First-principles data

DFT-r2SCAN gives BIn4Sb5 [R3m] a formation energy of 0.05 eV/atom.
DFT-PBEsol predicts that S2SeTe2Zn5 [Cm] has a formation energy of -0.59 eV/atom.
DFT-r2SCAN predicts that HfS4Sr2 [I4/mmm] has a formation energy of -2.12 eV/atom.
DFT-HSE06 gives AgCl4In [I-4] (remark: doubtful: it relaxed to a cell whose proportions differ from the given one's by over 8%) a formation energy of -1.02 eV/atom.